Calculations on the (11-20) surface of Sr2AsCl [R-3m] (11.1 Å film) with DFT-PBEsol yield an EA of 2.75 eV.